Q: What does r2SCAN+rVV10 give for orthorhombic Ba2MnTeSe2 in Pnma (at T = 300 K)?
A: The lattice contribution to the thermal conductivity along a within one grain of size 100 nm is 1.2 W/m-K, the single-grain lattice thermal conductivity κ_l (b axis, 100 nm grain) is 1.7 W/m-K and the lattice thermal conductivity along the c axis within a single 100 nm grain is 1.0 W/m-K.

Task: estimate the r2SCAN+rVV10 result for monoclinic Cs2Ge2S5 in C2/c (at T = 300 K).
Answer: lattice contribution to the thermal conductivity along a within one grain of size 100 nm 0.36 W/m-K, single-grain lattice thermal conductivity κ_l (b axis, 100 nm grain) 0.31 W/m-K and lattice thermal conductivity along the c axis within a single 100 nm grain 0.35 W/m-K

Task: estimate the r²SCAN result for tetragonal Ba2HfTiO6 in P4mm (at T = 300 K).
Answer: lattice contribution to the thermal conductivity along a within one grain of size 100 nm 4.8 W/m-K, single-grain lattice thermal conductivity κ_l (b axis, 100 nm grain) 4.8 W/m-K and lattice thermal conductivity along the c axis within a single 100 nm grain 4.6 W/m-K

Q: What does r²SCAN give for orthorhombic LaPS in Pnma (at T = 300 K)?
A: The lattice contribution to the thermal conductivity along a within one grain of size 100 nm is 3.4 W/m-K, the single-grain lattice thermal conductivity κ_l (b axis, 100 nm grain) is 5.1 W/m-K and the lattice thermal conductivity along the c axis within a single 100 nm grain is 1.8 W/m-K.